Simulation summary

Within PBE0-D3(BJ)/SMD//B3LYP-D4 with 12 explicit outer waters, the reaction of [WO3(C6H4O2)(H2O)]²⁻ with C6H6O2 in water to give [WO2(C6H4O2)2]²⁻ plus 2 H2O (ligand, in any protonation state: catecholate) (remark: not checked against measurements, and ωB97M-V/SMD's mean absolute error on binding constants is 2.5 log units) is found to have a log Keq at 25 °C of 4.7.
the reaction [Ti(C2O4)(OH)2(H2O)2] + C2H2O4 ⇌ [Ti(C2O4)2(H2O)3] + H2O in aqueous solution (ligand, in any protonation state: oxalate) was studied in r2SCAN-D4/SMD//B3LYP-D4 with 12 explicit outer waters (remark: not checked against measurements, and ωB97M-V/SMD's mean absolute error on binding constants is 2.5 log units), where its log Keq at 25 °C equals 3.6.
the exchange reaction C6H6O + [SiO(OH)3]⁻ ⇌ H2O + [SiO(C6H5O)(OH)2]⁻ in aq. solution (ligand, in any protonation state: phenolate) was studied in ωB97M-V/SMD//B3LYP-D4 with no outer waters (remark: not checked against measurements, and ωB97M-V/SMD's mean absolute error on binding constants is 9.3 log units), where its log Keq at 25 °C equals -2.7 and its standard Gibbs energy of reaction (ΔrG°) at 25 °C equals 15.6 kJ mol⁻¹.
Within PBE0-D3(BJ)/SMD//B3LYP-D4 with no outer waters and a literature proton hydration energy, the aqueous equilibrium [MoO(OH)3(H2O)] + HSO4⁻ + H⁺ ⇌ [MoO(SO4)(OH)(H2O)3] (ligand, in any protonation state: sulfate) (remark: not checked against measurements, and ωB97M-V/SMD's mean absolute error on binding constants is 9.3 log units) is found to have a log Keq at 25 °C of 1.3.
Within ωB97M-V/SMD//B3LYP-D4 with 12 explicit outer waters plus a DLPNO-CCSD(T) correction found without them, Sn(C2H4NO2)(OH)3(H2O) + C2H5NO2 = Sn(C2H4NO2)2(OH)2 + 2 H2O (aqueous) (ligand, in any protonation state: glycinate) (remark: not checked against measurements, and ωB97M-V/SMD's mean absolute error on binding constants is 2.5 log units) is found to have a log Keq at 25 °C of 0.6.
the reaction [Ge(OH)4] + C4H6O5 ⇌ [Ge(C4H5O5)(OH)3] + H2O in aqueous solution (ligand, in any protonation state: L-malate) was studied in PBE0-D3(BJ)/SMD//B3LYP-D4 with 12 explicit outer waters (remark: not checked against measurements, and ωB97M-V/SMD's mean absolute error on binding constants is 2.5 log units), where its log Keq at 25 °C equals 0.0.
the aqueous equilibrium [WO2(C3H2O4)(OH)(H2O)]⁻ + C3H4O4 ⇌ [WO2(C3H3O4)2(OH)]⁻ + H2O (ligand, in any protonation state: malonate) was studied in ωB97M-V/SMD//B3LYP-D4 with 12 explicit outer waters (remark: not checked against measurements, and ωB97M-V/SMD's mean absolute error on binding constants is 2.5 log units), where its log Keq at 25 °C equals -3.1 and its standard Gibbs energy of reaction (ΔrG°) at 25 °C equals 17.5 kJ mol⁻¹.
Within LC-ωPBE-D3(BJ)/SMD//B3LYP-D4 with no outer waters, the reaction [Ru(OH)4(H2O)2] + C2H4O2 ⇌ [Ru(C2H3O2)(OH)3(H2O)2] + H2O in aqueous solution (ligand, in any protonation state: acetate) (remark: not checked against measurements, and ωB97M-V/SMD's mean absolute error on binding constants is 9.3 log units) is found to have a log Keq at 25 °C of 4.8.
[TiO(H2O)5]²⁺ + C6H5NO2 ⇌ [TiO(C6H5NO2)(H2O)4]²⁺ + H2O in water (ligand, in any protonation state: picolinate) was studied in ωB97M-V/C-PCM//B3LYP-D4 with no outer waters (remark: not checked against measurements, and ωB97M-V/SMD's mean absolute error on binding constants is 9.3 log units), where its log Keq at 25 °C equals 7.7.
Within r2SCAN-D4/SMD//B3LYP-D4 with no outer waters, the uptake of one C2H5NO2 by [As(C2H4NO2)(OH)5]⁻ in water, releasing 2 H2O and forming [AsO(C2H4NO2)2(OH)2]⁻ (ligand, in any protonation state: glycinate) (remark: not checked against measurements, and ωB97M-V/SMD's mean absolute error on binding constants is 9.3 log units) is found to have a log Keq at 25 °C of -2.2.
Within r2SCAN-D4/SMD//B3LYP-D4 with 12 explicit outer waters, Sn(C6H4O2)(OH)2(H2O)2 + C6H6O2 = Sn(C6H4O2)2(H2O)2 + 2 H2O (aqueous) (ligand, in any protonation state: catecholate) (remark: not checked against measurements, and ωB97M-V/SMD's mean absolute error on binding constants is 2.5 log units) is found to have a log Keq at 25 °C of 1.2.
Within PBE0-D3(BJ)/SMD//B3LYP-D4 with 12 explicit outer waters, the formation of [TiO(C2H6O2)(H2O)3]²⁺ from [TiO(H2O)5]²⁺ and C2H6O2 with release of 2 H2O in aqueous solution (ligand, in any protonation state: ethylene glycol) (remark: not checked against measurements, and ωB97M-V/SMD's mean absolute error on binding constants is 2.5 log units) is found to have a log Keq at 25 °C of 2.9.
Within r2SCAN-D4/SMD//B3LYP-D4 with 12 explicit outer waters, the solution equilibrium [WO4]^2- + C6H5NO2 <=> [WO3(C6H4NO2)(OH)]^2- with water as the solvent (ligand, in any protonation state: picolinate) (remark: not checked against measurements, and ωB97M-V/SMD's mean absolute error on binding constants is 2.5 log units) is found to have a log Keq at 25 °C of 2.7.
the aqueous equilibrium [Ti(OH)4(H2O)2] + NH3 ⇌ [Ti(NH3)(OH)4(H2O)] + H2O was studied in DLPNO-CCSD(T)/CBS//B3LYP-D4 plus ωB97M-V/SMD solvation with no outer waters (remark: not checked against measurements, and ωB97M-V/SMD's mean absolute error on binding constants is 9.3 log units), where its log Keq at 25 °C equals 3.3.
the formation of [Hf(C6H4NO2)(OH)(H2O)5]²⁺ from [Hf(OH)2(H2O)6]²⁺ and C6H5NO2 with release of 2 H2O in aqueous solution (ligand, in any protonation state: picolinate) was studied in PBE0-D3(BJ)/SMD//B3LYP-D4 with no outer waters (remark: not checked against measurements, and ωB97M-V/SMD's mean absolute error on binding constants is 9.3 log units), where its log Keq at 25 °C equals 7.5.
WO(OH)3(H2O)2 + C6H6O2 = WO(C6H4O2)(OH)(H2O)2 + 2 H2O (aqueous) (ligand, in any protonation state: catecholate) was studied in ωB97M-V/SMD//B3LYP-D4 with no outer waters (remark: not checked against measurements, and ωB97M-V/SMD's mean absolute error on binding constants is 9.3 log units), where its log Keq at 25 °C equals 5.4 and its standard Gibbs energy of reaction (ΔrG°) at 25 °C equals -30.9 kJ mol⁻¹.
Within ωB97M-V/SMD//B3LYP-D4 with 12 explicit outer waters plus a DLPNO-CCSD(T) correction found without them, the reaction [Hf(OH)6]²⁻ + C6H6O ⇌ [Hf(C6H5O)(OH)5]²⁻ + H2O in aqueous solution (ligand, in any protonation state: phenolate) (remark: not checked against measurements, and ωB97M-V/SMD's mean absolute error on binding constants is 2.5 log units; a structure keeps a stray imaginary mode) is found to have a log Keq at 25 °C of 5.6.
Within ωB97M-V/SMD//B3LYP-D4 with 12 explicit outer waters, the reaction [VO2(C3H4O4)(H2O)3]⁺ + C3H4O4 ⇌ [VO(C3H3O4)(C3H4O4)(OH)]⁺ + 3 H2O in water (ligand, in any protonation state: malonate) (remark: not checked against measurements, and ωB97M-V/SMD's mean absolute error on binding constants is 2.5 log units; a species often fell apart among outer waters) is found to have a log Keq at 25 °C of 0.9 and a standard Gibbs energy of reaction (ΔrG°) at 25 °C of -5.0 kJ mol⁻¹.
Within ωB97M-V/C-PCM//B3LYP-D4 with no outer waters and a literature proton hydration energy, ligand substitution in aqueous medium ([Ru(OH)4(H2O)2] + H⁺ + NO3⁻ ⇄ [Ru(NO3)(OH)3(H2O)2] + H2O) (ligand, in any protonation state: nitrate) (remark: not checked against measurements, and ωB97M-V/SMD's mean absolute error on binding constants is 9.3 log units) is found to have a log Keq at 25 °C of 4.2.
the formation of [Zr(C10H14N2O8)(H2O)2]²⁺ from [Zr(OH)2(H2O)6]²⁺ and C10H16N2O8 with release of 6 H2O in aqueous solution (ligand, in any protonation state: ethylenediaminetetraacetate) was studied in ωB97M-V/C-PCM//B3LYP-D4 with no outer waters (remark: not checked against measurements, and ωB97M-V/SMD's mean absolute error on binding constants is 9.3 log units), where its log Keq at 25 °C equals 24.6.
Within ωB97M-V/SMD//B3LYP-D4 with 12 explicit outer waters plus a DLPNO-CCSD(T) correction found without them, the aqueous equilibrium [WO4]²⁻ + C2H4O3 ⇌ [WO2(C2H2O3)(OH)2]²⁻ (ligand, in any protonation state: glycolate) (remark: not checked against measurements, and ωB97M-V/SMD's mean absolute error on binding constants is 2.5 log units) is found to have a log Keq at 25 °C of 3.7.
Within ωB97M-V/SMD//B3LYP-D4 with no outer waters, the reaction [TeO(OH)2(H2O)] + C6H8O7 ⇌ [Te(C6H6O7)(OH)2(H2O)] + H2O in aqueous solution (ligand, in any protonation state: citrate) (remark: not checked against measurements, and ωB97M-V/SMD's mean absolute error on binding constants is 9.3 log units) is found to have a log Keq at 25 °C of 4.8 and a standard Gibbs energy of reaction (ΔrG°) at 25 °C of -27.1 kJ mol⁻¹.
the uptake of one HF by [MoOF(OH)3(H2O)]⁻ in water, releasing 2 H2O and forming [MoOF2(OH)2]⁻ was studied in PBE0-D3(BJ)/SMD//B3LYP-D4 with 12 explicit outer waters (remark: not checked against measurements, and ωB97M-V/SMD's mean absolute error on binding constants is 2.5 log units), where its log Keq at 25 °C equals 4.7.
[B(C2H4NO2)(OH)2](aq) + C2H5NO2 ⇌ [B(C2H4NO2)(C2H5NO2)(OH)2](aq) (ligand, in any protonation state: glycinate) was studied in LC-ωPBE-D3(BJ)/SMD//B3LYP-D4 with no outer waters (remark: not checked against measurements, and ωB97M-V/SMD's mean absolute error on binding constants is 9.3 log units), where its log Keq at 25 °C equals -6.0.
the exchange reaction H3PO4 + [Te(HPO4)(OH)5]⁻ ⇌ H2O + [TeO(H2PO4)2(OH)3]⁻ in aq. solution (ligand, in any protonation state: phosphate) was studied in PBE0-D3(BJ)/SMD//B3LYP-D4 with 12 explicit outer waters (remark: not checked against measurements, and ωB97M-V/SMD's mean absolute error on binding constants is 2.5 log units; a species may have a lower form), where its log Keq at 25 °C equals 0.6.
the reaction [Sb(OH)3] + H4SiO4 ⇌ [Sb(H3SiO4)(OH)2] + H2O in aqueous solution (ligand, in any protonation state: silicate) was studied in ωB97M-V/SMD//B3LYP-D4 with no outer waters (remark: not checked against measurements, and ωB97M-V/SMD's mean absolute error on binding constants is 9.3 log units), where its log Keq at 25 °C equals 0.4 and its standard Gibbs energy of reaction (ΔrG°) at 25 °C equals -2.2 kJ mol⁻¹.
the aqueous equilibrium [Ge(OH)6]²⁻ + C4H6O5 ⇌ [Ge(C4H3O5)(OH)3]²⁻ + 3 H2O (ligand, in any protonation state: L-malate) was studied in DLPNO-CCSD(T)/CBS//B3LYP-D4 plus ωB97M-V/SMD solvation with no outer waters (remark: not checked against measurements, and ωB97M-V/SMD's mean absolute error on binding constants is 9.3 log units), where its log Keq at 25 °C equals 28.7.
Within DLPNO-CCSD(T)/CBS//B3LYP-D4 plus ωB97M-V/SMD solvation with no outer waters, the exchange reaction C2H2O4 + [Ta(C2O4)(OH)4]⁻ ⇌ H2O + [Ta(C2O4)2(OH)2(H2O)]⁻ in aq. solution (ligand, in any protonation state: oxalate) (remark: not checked against measurements, and ωB97M-V/SMD's mean absolute error on binding constants is 9.3 log units) is found to have a log Keq at 25 °C of 7.1.
the exchange reaction H3PO4 + [Sb(OH)6]⁻ ⇌ H2O + [Sb(H2PO4)(OH)5]⁻ in aq. solution (ligand, in any protonation state: phosphate) was studied in LC-ωPBE-D3(BJ)/SMD//B3LYP-D4 with no outer waters (remark: not checked against measurements, and ωB97M-V/SMD's mean absolute error on binding constants is 9.3 log units), where its log Keq at 25 °C equals 8.5.
Within r2SCAN-D4/SMD//B3LYP-D4 with 12 explicit outer waters, the reaction [MoO3(C6H4O2)]²⁻ + C6H6O2 ⇌ [MoO2(C6H4O2)2]²⁻ + H2O in aqueous solution (ligand, in any protonation state: catecholate) (remark: not checked against measurements, and ωB97M-V/SMD's mean absolute error on binding constants is 2.5 log units) is found to have a log Keq at 25 °C of 7.9.
the reaction [CrO2(OH)2] + H3PO4 ⇌ [CrO3(H3PO4)] + H2O in aqueous solution (ligand, in any protonation state: phosphate) was studied in LC-ωPBE-D3(BJ)/SMD//B3LYP-D4 with no outer waters (remark: not checked against measurements, and ωB97M-V/SMD's mean absolute error on binding constants is 9.3 log units), where its log Keq at 25 °C equals -0.7.
the uptake of one C3H4O4 by [Ge(C3H2O4)(OH)3(H2O)]⁻ in water, releasing 2 H2O and forming [Ge(C3H2O4)2(OH)(H2O)]⁻ (ligand, in any protonation state: malonate) was studied in r2SCAN-D4/SMD//B3LYP-D4 with no outer waters (remark: not checked against measurements, and ωB97M-V/SMD's mean absolute error on binding constants is 9.3 log units), where its log Keq at 25 °C equals 6.1.